Compound & Space group & Theory & Result \\
\hline
CuScSnTe3 & P21/m & r2SCAN+rVV10 & conduction-band density-of-states effective mass 0.93 m_e; electron effective density of states (Nc) at 300 K 2.3e+19 cm⁻³; ΔE to next CB 0.00 eV; hole eff. mass 0.52 m_e; valence-band density-of-states effective mass 2.1 m_e; Nv at 300 K 7.4e+19 cm⁻³ \\
Ca2CoNbO6 & P21/m & r2SCAN+U & conduction-band density-of-states effective mass 25 m_e; electron effective density of states (Nc) at 300 K 3.1e+21 cm⁻³; energy separation to the next conduction band of the same spin 0.00 eV; hole eff. mass 1.7 m_e; valence-band density-of-states effective mass 5.7 m_e; Nv at 300 K 3.5e+20 cm⁻³ \\